| crystal | space group | system | functional | remark | result |
|---|---|---|---|---|---|
| ferroelectric orthorhombic HfO2 | - | titanium-zirconium pair (TiHf–ZrHf), charge -2, spin 1, about C1 symmetry, nucleus: Ti with 7 O at 2.15 to 2.40 Å, part of the defect and with the most spin | HSE06 | not checked against measurements; the electron may be partly the host's own | ⁴⁷Ti QCC -25.6 MHz; η_EFG 0.62 |
| rutile TiO2 | #136 | silver-on-titanium substitution (AgTi), charge -2, spin 1/2, about C2h symmetry, nucleus: Ti with 6 O at 1.85 to 2.00 Å, 3.58 Å from the atom with the most spin, mean of 4 alike | r2SCAN on HSE06 geometries | not checked against measurements | ⁴⁷Ti QCC -30.3 MHz |
| monoclinic ZrO2 | P21/c | Ti on Zr's site next to interstitial F, charge -2, spin 1/2, about C1 symmetry, nucleus: Ti with 7 O at 1.97 to 2.44 Å, part of the defect and with the most spin | HSE06 | not checked against measurements | ⁴⁷Ti QCC 38.7 MHz; η_EFG 0.08 |
| aluminum nitride (AlN) | - | oxygen-titanium pair (ON–TiAl), charge -1, spin 3/2, about C1 symmetry, nucleus: Ti with 3 N at 2.06 to 2.21 Å and 1 O at 2.16 Å, part of the defect and with the most spin | HSE06 | not checked against measurements | ⁴⁷Ti QCC -26.2 MHz; η_EFG 0.61 |
| tetragonal TiSrO3 | - | silver-on-titanium substitution (AgTi), charge 0, spin 1/2, about C1 symmetry, nucleus: Ti with 6 O at 1.87 to 2.05 Å, 3.96 Å from the atom with the most spin, mean of 2 alike | HSE06 | not checked against measurements; this charge is never the stable one; some of the distortion may be the host's own | ⁴⁷Ti QCC -20.8 MHz; η_EFG 0.36 |